Computed values

Formula; Space group; System; Method; Remark; Result
bismuth iridium niobium sulfide (BiIr2NbS8); -; two-dimensional (2D) nanosheet; LDA; doubtful; E_vac − E_VBM 6.00 eV
wurtzite InSb(10-10); #186; 12.1 Å thick layer; PBE; -; surface energy σ 0.30 J/m²
Rh(1 1 1); #225; 10.9 Å thick layer; MACE-MPA-0 (machine-learned potential); -; surface energy σ 1.99 J/m²
tantalum tungsten molybdenum phosphide (TaWMoP3); #8; carbon at the phosphorus position (C_P) (next to 1 Mo, 3 Ta and 2 W), 11.1% C substitution; PBE; -; mean density of states in a window of roughly ±0.4 eV centred on E_F 0.410 states/eV per atom
Pb3STe2(1 0 0); #139; 11.1 Å thick layer; PBEsol; doubtful; surface energy σ 0.32 J/m²
ordered Fe3NiAs1.5P0.5; #6; -; PBEsol; -; "calculated density 8.461 g cm⁻³; average nearest-neighbour interatomic distance 2.248 Å; unit-cell parameter a 5.720 Å; unit-cell parameter b 3.607 Å; unit cell dimension c 6.736 Å; interaxial angle β in the conventional cell 90.12 deg"
YN; P63/mmc; C substituting for N, 1 in 24; r²SCAN; -; substitution energy E_sub 4.14 eV
B2 CsCl; -; iodine at the chlorine position (I_Cl), 1/16 substitution; PBEsol; -; "unit-cell parameter a 4.100 Å; average distance from the impurity site to the 8 nearest atoms 3.670 Å; relative change in volume per atom 2.675 %"
Cs2PtClF5; I4mm; -; r²SCAN; -; calculated band gap 2.87 eV
antifluorite Li2S(1 1 0); -; 4.0 Å thick layer; HSE06; -; E_vac − E_VBM 5.95 eV
ordered Hf0.5Zr0.5Mo2; #216; -; PBE; -; mean density of states in a window of roughly ±0.4 eV centred on E_F 0.600 states/eV per atom
MoGeSi; I4mm; Nb substituting for Mo, 1 in 9; PBE; doubtful: it includes the strain energy of another functional's geometry; substitution energy E_sub -0.13 eV
ordered W0.5Mo0.5N(11-20); #194; 5.7 Å thick layer; PBE; -; surface energy σ 2.31 J/m²
ordered Mg0.8Zn0.2O; #166; -; HSE06@PBE; -; calculated band gap 5.04 eV
strontium calcium fluoride (Sr2CaF6); #164; -; LDA; without LO-TO splitting; top zone-centre optical mode 397 cm⁻¹
GaAlNAs; #160; -; PET-OMAD-S (machine-learned potential); -; formation enthalpy -0.38 eV per atom